DFT results

When an O atom (bonded to 2 In, 1 Ga and 1 Zn; 2.69 Å from the defect) at an O vacancy holding one H (charge +1; as H on metal; the missing O was bonded to 2 In and 1 Ga; nearest metals Ga at 1.5 Å, In at 2.2 Å, In at 2.7 Å, Ga at 3.5 Å and Ga at 3.6 Å) in a-InGaZnO₄ model prepared by cooling at 270 K/ps is calculated with r²SCAN (remark: not checked against measurements; a learned potential made the glass; without the cell's charged background, about 0.2 eV higher per unit of positive charge; with the core hole its sign may differ), the initial-state O 1s core-level binding energy shift relative to the O average in the defect-free film is 0.24 eV and the initial-state O 1s core-level shift (CLS) from the same atom's binding energy in the pristine structure is -0.19 eV.